Simulation summary

formula & case & theory & remark & result \\
\hline
decomposition of surface-bound CO2 to surface-bound CO and O on Ir(211) already carrying 5.5 O adatoms per nm² & simulation cell of 1.09 nm² in the surface plane & RPBE//rev-vdW-DF2 & it binds differently on the clean surface & energy of the transition state less that on the clean surface, both relative to the gas 1.04 eV \\
wurtzite Zn0.67Mg0.33O with S on 8.33% of the anion sites & stress-free, one quasi-random Zn32Mg16O44S4 cell & r²SCAN+rVV10 & - & density 4.687 g/cm³; effective polar phonon frequency (perpendicular to c) 426 cm-1; effective polar phonon frequency (along c) 393 cm-1 \\
Nb solute atom at the [1-10]-axis Σ11 symmetric tilt CSL boundary on the (113) plane of fcc Cu & one solute per 0.85 nm² of boundary area & RPBE & the same calculation in r2SCAN missed its lab check & segregation energy from a substitutional site in bulk Cu (negative if bound) (most stable site) -0.23 eV \\
a-In–Ga–Zn–O with cation ratio In:Ga:Zn = 1:3:6 & O atom (bonded to 2 Ga and 1 Zn; 2.73 Å from the defect) at interstitial H (charge -1; as H on metal; nearest metals Zn at 1.7 Å, Ga at 1.9 Å, Zn at 2.1 Å, Ga at 2.4 Å and Zn at 2.9 Å) & DFT-r2SCAN & such values missed their lab check; a learned potential made the glass; usually not the lowest form at this charge & quadrupole coupling C_Q of ¹⁷O 5.63 MHz; field-gradient asymmetry η 0.22 \\
gaseous CH2Br2 & name: dibromomethane & binary-encounter-Bethe (BEB) theory on G0W0 levels//ωB97X-D3(BJ) & not checked against measurements & electron-impact ionization rate coefficient (Maxwellian electrons, kT = 2 eV) 3.4e-16 m³/s; electron-impact ionization rate coefficient (Maxwellian electrons, kT = 3 eV) 2.8e-15 m³/s; electron-impact ionization rate coefficient (Maxwellian electrons, kT = 5 eV) 1.8e-14 m³/s; electron-impact ionization rate coefficient (Maxwellian electrons, kT = 10 eV) 8.8e-14 m³/s \\
bare m-HfO2(-111) surface & Cl atom (in CH3Cl2Si; bonded to Si, and to Hf of the surface; one of 2 alike) of reacted SiMeCl3 (split into CH3Cl2Si (on Hf and O) and Cl (on Hf)), adsorbed at a surface density of 0.76 × 10¹⁴ per cm² & PBEsol ΔSCF on r²SCAN+rVV10 geometries & not checked against measurements; other products may be lower & core-level Cl 2p3/2 binding-energy shift (relative to Cl bonded to Si in gaseous SiMeCl3) -0.74 eV \\
a parallel bilayer of HfS2 on GaS sliding from AbbA BcA to AbbA CaB stacking & sites lettered from the bottom, anions in capitals, strained to a common lattice & rev-vdW-DF2 & not checked against measurements & peak interlayer shear stress (out of AbbA BcA stacking) 350 MPa \\
amorphous InGaZnO4 (cooled at 3 K/ps) & Zn atom (bonded to 5 O; to 4 O without the defect; 3.99 Å from the defect) at interstitial H (charge +1; as a hydroxyl; nearest metals Ga at 2.3 Å, Ga at 2.6 Å, In at 2.8 Å, Zn at 2.9 Å and In at 3.0 Å) & DFT-r2SCAN & such values missed their lab check; a learned potential made the glass; includes a lasting rearrangement of the glass & quadrupole coupling C_Q of ⁶⁷Zn -16.4 MHz; field-gradient asymmetry η 0.52 \\